Calculated properties

formula	space group	functional	result
YAuSi	P6_3/mmc, #194	PBEsol	density of states within about 0.2 eV of the Fermi level 0.393 states/eV per atom; shear modulus (Hill average) 55.07 GPa; Young's modulus (Hill average) 141.4 GPa; elastic constant C11 229.7 GPa; elastic constant C12 94.69 GPa; elastic constant C13 73.12 GPa
CsTlRuCl6	F-43m	r2SCAN	net moment 0.22 μB/atom